Compound & Theory & Integrated solar absorptance A_sol of an optically flat surface [%] & Luminous transmittance in daylight (10 nm film) [%] & Plasmonic quality factor −ε_1/ε_2 at 633 nm & 633 nm reflectivity [%] \\
\hline
antiperovskite Ti3TlN & r2SCAN & 47 & 20 & 0.00 & 45 \\